Simulation summary

SrNd2O4 (Fd-3m) by DFT-r2SCAN => energy of formation -3.38 eV/atom
Sc4MgAg3 (Pmmm) by DFT-r2SCAN => energy of formation -0.20 eV/atom
TaYC₂ (R3̄m) by DFT-r2SCAN => energy of formation -0.62 eV/atom
α-AlCaF₅ by DFT-r2SCAN => energy of formation -4.03 eV/atom
Al₃YN₄ (Cm) by DFT-HSE06 => energy of formation -1.31 eV/atom
Pd₂AsSe (P2₁/c) by DFT-r2SCAN => energy of formation -0.33 eV/atom
La5Ge3 (P63/mcm) by DFT-r2SCAN => energy of formation -0.81 eV/atom
Ba4Hf3O10 (I4/mmm) by r2SCAN+rVV10 => energy of formation -3.63 eV/atom
rhombohedral Bi₂Te₃ by r2SCAN+rVV10 => energy of formation -0.27 eV/atom; vs measured: formation enthalpy -78.7 kJ/mol (hexagonal, 298 K)
La2MnPd9 (P4/mmm) by DFT-r2SCAN => energy of formation -0.64 eV/atom
Al₄MnCdS₈ (P4̄) by r2SCAN+rVV10 => energy of formation -1.19 eV/atom
In₄Sb₃P (I4̄2m) by DFT-HSE06 => energy of formation -0.23 eV/atom